Simulation summary

Within ωB97X-D3(BJ), the silylation channel of the gas-phase TaBr5 + SiH2Cl2 reaction leading to Ta(SiHCl2)Br4 + HBr (remark: an atom bridges the metal and another atom in the product) is found to have a Ta-Si distance (new bond in the first product) of 2.55 Å, a Ta-Si Mayer bond order (new bond in the first product) of 0.86 and a Hirshfeld charge on the Ta in the first product of 0.37 e.